Computed values

| Formula | Space group | System | Method | Remark | Result |
|---|---|---|---|---|---|
| nickel monoaluminide | Pm-3m | unsupported 0.74-nm-thick nanosheet with (111) faces, made, 9-atomic-layer slab, Al termination on both surfaces, ordered Cl overlayer adsorbed on the upper one at a coverage of 7.1 atoms/nm², 300 K, current ∥ [10-1] | PBEsol on rescaled r2SCAN geometries | not checked against measurements | ballistic conductance per unit width 8.69 G₀/nm; Sharvin conductance per unit cross section GSh/A 0.906 ×10¹⁵ S/m²; ballistic conductance per unit area relative to bulk 0.878; fraction of bulk conductivity at the same constant scattering time 0.798; fraction of the adsorbate-free film's ballistic conductance along the same lattice direction 0.897 |
| iridium | Fm-3m | unsupported 1.78-nm-thick nanosheet with (111) faces, made, thickness: 8 atomic layers, top-side adsorbate: ordered H at 7.8 atoms/nm², temperature: 300 K, transport direction: [1-21] | RPBE on rescaled r2SCAN geometries | not checked against measurements | G_ball/W (ΔEF = -0.2 eV) 35.1 G₀/nm; G_ball/W (ΔEF = -0.1 eV) 34.4 G₀/nm; G_ball/W (ΔEF = +0.1 eV) 32.9 G₀/nm; G_ball/W (ΔEF = +0.2 eV) 34.5 G₀/nm |
| MoP | P-6m2 | free-standing 1.12 nm thick (10-10) film, 8 atomic layers, unlike faces with the top one P-terminated, with 9.7 H atoms/nm² adsorbed in an ordered layer on the top face, 300 K, current along [1-210] | PBEsol on rescaled r2SCAN geometries | not checked against measurements | G_ball/W (ΔEF = -0.2 eV) 8.20 G₀/nm; G_ball/W (ΔEF = -0.1 eV) 7.96 G₀/nm; G_ball/W (ΔEF = +0.1 eV) 7.58 G₀/nm; G_ball/W (ΔEF = +0.2 eV) 8.04 G₀/nm |
| titanium monosilicide | Pnma | unsupported 0.91-nm-thick nanosheet with (010) faces, made, thickness 5 ML, temperature 300 K, current direction [001] | RPBE on rescaled r2SCAN geometries | not checked against measurements; very sensitive to the Fermi level | G_ball/W (ΔEF = -0.2 eV) 3.38 G₀/nm; G_ball/W (ΔEF = -0.1 eV) 2.95 G₀/nm; G_ball/W (ΔEF = +0.1 eV) 4.41 G₀/nm; G_ball/W (ΔEF = +0.2 eV) 5.73 G₀/nm |
| titanium disilicide | Cmcm | unsupported 0.9-nm-thick nanosheet with (010) faces, made, atomic layers: 6, termination: Si on Ti (both faces), unrelaxed first interlayer spacing: 1.99 Å, temperature: 300 K, current direction: [100] | PBEsol on rescaled r2SCAN geometries | not checked against measurements | ballistic conductance per unit width 9.78 G₀/nm; Sharvin conductance per unit cross section GSh/A 0.846 ×10¹⁵ S/m²; ballistic conductance per unit area relative to bulk 2.23; fraction of bulk conductivity at the same constant scattering time 1.76 |
| zirconium(III) nitride | Fm-3m | unsupported 0.69-nm-thick nanosheet with (100) faces, made, thickness 3 ML, temperature 300 K, current direction [011] | RPBE on rescaled r2SCAN geometries | not checked against measurements | G_ball/W (ΔEF = -0.2 eV) 7.57 G₀/nm; G_ball/W (ΔEF = -0.1 eV) 8.25 G₀/nm; G_ball/W (ΔEF = +0.1 eV) 8.74 G₀/nm; G_ball/W (ΔEF = +0.2 eV) 9.17 G₀/nm |
| cobalt monoaluminide | Pm-3m | unsupported 0.4-nm-thick nanosheet with (110) faces, made, thickness 2 ML, temperature 300 K, current direction [001] | RPBE on rescaled PBEsol geometries | not checked against measurements; functionals differ widely on its moments | G_ball/W (ΔEF = -0.2 eV) 8.39 G₀/nm; G_ball/W (ΔEF = -0.1 eV) 7.93 G₀/nm; G_ball/W (ΔEF = +0.1 eV) 8.03 G₀/nm; G_ball/W (ΔEF = +0.2 eV) 8.28 G₀/nm |
| titanium(III) nitride | Fm-3m | unsupported 0.64-nm-thick nanosheet with (100) faces, made, thickness: 3 atomic layers, top-side adsorbate: ordered F at 5.6 atoms/nm², temperature: 300 K, transport direction: [001] | RPBE on rescaled r2SCAN geometries | not checked against measurements | ballistic conductance per unit width 6.93 G₀/nm; Sharvin conductance per unit cross section GSh/A 0.838 ×10¹⁵ S/m²; ballistic conductance per unit area relative to bulk 0.763; fraction of bulk conductivity at the same constant scattering time 0.647; fraction of the adsorbate-free film's ballistic conductance along the same lattice direction 0.794 |
| elemental rhodium | Fm-3m | unsupported 1.35-nm-thick nanosheet with (110) faces, made, thickness 10 ML, temperature 300 K, current direction [001] | PBEsol on rescaled r2SCAN geometries | not checked against measurements; functionals differ widely on its moments | ballistic conductance per unit width 24.2 G₀/nm; Sharvin conductance per unit cross section GSh/A 1.40 ×10¹⁵ S/m²; ballistic conductance per unit area relative to bulk 0.586; fraction of bulk conductivity at the same constant scattering time 0.354 |
| rhodium aluminide | Pm-3m | unsupported 1.8-nm-thick nanosheet with (111) faces, made, thickness 21 atomic layers, two Al-terminated surfaces, T = 300 K, I ∥ [10-1] | r2SCAN | not checked against measurements | G_ball/W (ΔEF = -0.2 eV) 10.1 G₀/nm; G_ball/W (ΔEF = -0.1 eV) 10.3 G₀/nm; G_ball/W (ΔEF = +0.1 eV) 10.0 G₀/nm; G_ball/W (ΔEF = +0.2 eV) 8.97 G₀/nm |
| PtAl | P2_13 | unsupported 1.22-nm-thick nanosheet with (100) faces, made, 10 atomic layers, both surfaces Al/Pt-terminated and cut 0.92 Å above the next Al/Pt plane, T = 300 K, transport along the higher-conductivity in-plane <100> direction | r2SCAN | not checked against measurements | ballistic conductance per unit width 5.00 G₀/nm; Sharvin conductance per unit cross section GSh/A 0.318 ×10¹⁵ S/m²; ballistic conductance per unit area relative to bulk 1.57; fraction of bulk conductivity at the same constant scattering time 1.48 |
| nickel monosilicide | Pnma | unsupported 0.51-nm-thick nanosheet with (100) faces, made, atomic layers: 8, termination: Si on Ni (both faces), unrelaxed first interlayer spacing: 0.87 Å, temperature: 300 K, current direction: [001] | RPBE on rescaled r2SCAN geometries | not checked against measurements | ballistic conductance per unit width 4.91 G₀/nm; Sharvin conductance per unit cross section GSh/A 0.731 ×10¹⁵ S/m²; ballistic conductance per unit area relative to bulk 1.49; fraction of bulk conductivity at the same constant scattering time 0.977 |